DFT results

[r²SCAN] (11-25) twin boundary in MoP of WC structure type (remark: not checked against measurements; may not be converged): separation work = 2.76 J/m^2
[RPBE] the Σ3 (55-1)/(117)[1-10] asymmetric tilt grain boundary in fcc Cu (remark: not checked against measurements): separation work = 2.19 J/m^2
[GGA-PBEsol] Σ3 (111)[1-10] symmetric tilt grain boundary in bcc W (remark: not checked against measurements): separation work = 5.31 J/m^2
[GGA-PBEsol] Σ5 (210)[001] symmetric tilt grain boundary in rock-salt HfN (remark: not checked against measurements): separation work = 2.94 J/m^2
[RPBE] Σ5 (001) twist grain boundary in rock-salt TiC (remark: not checked against measurements): separation work = 1.20 J/m^2
[r²SCAN] the fcc Ir(111) / 6.9 Cl atoms per nm² / fcc Ir(111) junction, listed from the bottom up, close-packed rows parallel, the two leads aligned (remark: this method missed its lab check; an idealized interface): minimum work of separation = 1.52 J/m^2
[r²SCAN] C54 TiSi2(001)/TiSi2(001) interface with 15.3 O atoms/nm², listed from the bottom up, close-packed rows parallel, with a the shortest axis and c the longest (remark: this method missed its lab check; an idealized interface; the parted faces rebuild; a lower structure may exist): minimum work of separation = 1.03 J/m^2
[GGA-PBEsol] Σ7 (321)[-111] symmetric tilt grain boundary in bcc Mo (remark: not checked against measurements): separation work = 4.79 J/m^2
[RPBE] MnP-type NiSi(010)/28.1 O atoms per nm²/MnP-type NiSi(010) junction, listed from the bottom up, close-packed rows parallel (remark: the same calculation in r2SCAN missed its lab check; an idealized interface; the parted faces rebuild; a lower structure may exist): minimum work of separation = 0.70 J/m^2
[r²SCAN] the fcc Rh(111) / 7.1 C atoms per nm² / fcc Rh(111) junction, listed from the bottom up, close-packed rows parallel, the two leads twinned (remark: this method missed its lab check; an idealized interface; it has moments that may be an artifact): minimum work of separation = 3.78 J/m^2
[r²SCAN] Σ53 (6-41)[11-2] symmetric tilt grain boundary in fcc Al (remark: not checked against measurements): separation work = 1.65 J/m^2
[r²SCAN] the (50-51)[1-210] symmetric tilt grain boundary in hcp Ru (remark: not checked against measurements): separation work = 5.02 J/m^2
[RPBE] (32-51) TB in h.c.p. Hf (remark: not checked against measurements): separation work = 2.70 J/m^2
[RPBE] (112)[1-10] STGB in C11b MoSi2 (remark: not checked against measurements): separation work = 2.93 J/m^2
[r²SCAN] Σ51 (551)[1-10] symmetric tilt grain boundary in diamond-cubic Si (remark: not checked against measurements): separation work = 3.08 J/m^2
[GGA-PBEsol] Σ3 (55-4)/(-1-18) [1-10] asymmetric tilt GB in bcc Nb (remark: not checked against measurements): separation work = 4.70 J/m^2
[RPBE] (11-21)[1-100] symmetric tilt grain boundary in AlB2-type TiB2 (remark: not checked against measurements): separation work = 4.76 J/m^2
[r²SCAN] (40-45) twin boundary in TaN of WC structure type (remark: not checked against measurements; a lower structure may exist; the cut leaves faces that lie above the crystal's plain ones): separation work = 4.55 J/m^2
[GGA-PBEsol] the (103)[010] symmetric tilt grain boundary in θ-CuAl2 (remark: not checked against measurements): separation work = 2.27 J/m^2
[GGA-PBEsol] (-111) twin plane in monoclinic ZrO2 (remark: not checked against measurements; may depend on the cell's size): separation work = 1.37 J/m^2
[r²SCAN] β-Sn (411) twin GB (remark: not checked against measurements; r2SCAN puts another bulk phase lower): separation work = 0.79 J/m^2
[r²SCAN] CsCl-type NiAl with a Σ33 (714)[11-2] symmetric tilt grain boundary (remark: not checked against measurements): separation work = 3.04 J/m^2
[HSE] the Σ3 (771)/(113)[1-10] asymmetric tilt grain boundary in rock-salt MgO (remark: not checked against measurements): separation work = 2.52 J/m^2
[GGA-PBEsol] (1 1 10)[1-10] STGB in C11b WSi2 (remark: not checked against measurements): separation work = 3.48 J/m^2
[GGA-PBEsol] Σ21 [-111] symmetric tilt grain boundary with a (541) boundary plane in fcc gold (remark: not checked against measurements; may depend on the cell's size): separation work = 1.97 J/m^2
[RPBE] Σ19 (532)[-111] symmetric tilt grain boundary in rock-salt TiN (remark: not checked against measurements): separation work = 1.97 J/m^2
[RPBE] Σ13 (320)[001] symmetric tilt grain boundary in fluorite NiSi2 (remark: not checked against measurements; the cut leaves faces that lie above the crystal's plain ones): separation work = 1.41 J/m^2
[GGA-PBEsol] Σ15 (5-12)[11-2] symmetric tilt grain boundary in L12 Al3Sc (remark: not checked against measurements): separation work = 2.34 J/m^2
[r²SCAN] Σ31 (7-32)[11-2] symmetric tilt grain boundary in CsCl-type RhAl (remark: not checked against measurements): separation work = 3.18 J/m^2
[r²SCAN] CsCl-type IrAl with a Σ33 (441)[1-10] symmetric tilt grain boundary (remark: not checked against measurements): separation work = 3.09 J/m^2
[RPBE] bcc Mo(110) / 7.5 N atoms per nm² / CsCl-type NiAl(110) junction, listed from the bottom up, matched at 9:6 surface cells, strained by up to 2.5%, each crystal's close-packed rows turned from the last one's by 16° (remark: the same calculation in r2SCAN missed its lab check; an idealized interface; the parted faces rebuild; a lower structure may exist): minimum work of separation = 1.67 J/m^2